{"formula": "NaLiSrSiO4(001) surface", "sg": "I-4", "xc": "r2SCAN", "surface energy per unit area [J m-2]": 1.00}
{"formula": "Fm-3m Ag(111) on F-43m AlSb(111)B, fit 2", "xc": "r²SCAN+rVV10", "minimum atom–atom distance between film and substrate [angstrom]": 2.62, "interface dipole [eV]": -0.755}
{"formula": "Ti3P", "sg": "I-4", "case": "(312) surface", "xc": "r2SCAN", "surface energy per unit area [J m-2]": 2.27}
{"formula": "PdCoO2 (0001) on top of CdO (100)", "xc": "r²SCAN+rVV10 with HSE06 band edges", "remark": "this method failed a lab check: a barrier's change between two metals on one substrate", "E_c − E_F at the interface [eV]": -1.09, "E_F − E_v at the interface [eV]": 1.97}
{"formula": "cubic ZnS (110)/AlN (11-20) heterojunction", "xc": "r²SCAN+rVV10 with HSE06 band edges", "valence band offset (ZnS relative to AlN) [eV]": 0.690, "conduction band offset (ZnS relative to AlN) [eV]": -1.55}
{"formula": "film of Ir2P (100) on tetragonal ZrO2 (001)", "xc": "r²SCAN+rVV10", "minimum atom–atom distance between film and substrate [angstrom]": 2.03, "interface dipole [eV]": 0.173}
{"formula": "MgAl2Te4", "sg": "Fd-3m", "xc": "derived from HSE06 and from an estimate of the branch point (r²SCAN+rVV10)", "shifted branch-point energy relative to the conduction band minimum [eV]": -0.26}
{"formula": "I4/mmm WSi2(001) on Fm-3m MgO(100), fit 2", "xc": "r²SCAN+rVV10", "remark": "this method failed a lab check: work of separation", "W_sep [J m-2]": 0.697}
{"formula": "HfSiO4 on top of GaN", "xc": "r²SCAN with hybrid band edges", "remark": "a learned potential made the glass", "valence band offset (VBO, barrier for holes) [eV]": 1.49}
{"formula": "ZnTe (111)B/B (10-11) heterojunction", "xc": "r²SCAN+rVV10 with HSE06 band edges", "valence band offset (ZnTe relative to B) [eV]": -0.298, "conduction band offset (ZnTe relative to B) [eV]": -0.317}
{"formula": "film of CrBr3 (0001) on MoSe2 (0001)", "xc": "r²SCAN+rVV10", "W_sep [J m-2]": 0.246, "minimum atom–atom distance between film and substrate [angstrom]": 3.61, "interface dipole [eV]": 0.138}
{"formula": "P3121 BeF2(10-10) on R-3c Al2O3(01-12)", "xc": "r²SCAN+rVV10 with HSE06 band edges", "valence band offset (BeF2 relative to Al2O3) [eV]": -3.09, "conduction band offset (BeF2 relative to Al2O3) [eV]": -0.222}